Computed values

Q: What does DD-r2SCAN give for the vacancy–hafnium complex (VN–HfAl) in wurtzite aluminium nitride (μ_tot(q = +2) = 0 μB, μ_tot(q = +1) = 1 μB) (remark: the pair isn't bound at some charges; from an extrapolated curve; such barriers missed their lab check, and real ones can be far lower)?
A: The classical thermal barrier for electron capture from the 1D configuration-coordinate model, starting charge state +2 is 2.13 eV.

Task: estimate the HISS result for As on O's site in monoclinic ZrO2 (space group P21/c) (on the O site with 3 Zr neighbours at a mean 2.09 Å, net spin 1 μB at charge +2 and 0 μB at charge +1) (remark: it has rearranged away from the named sites; one charge is never the lowest (negative U); such barriers missed their lab check, and real ones can be far lower).
Answer: classical thermal barrier for electron capture from the 1D configuration-coordinate model, starting charge state +2 2.09 eV and ΔE_b for e⁻ capture (Marcus), initial charge state +2 0.75 eV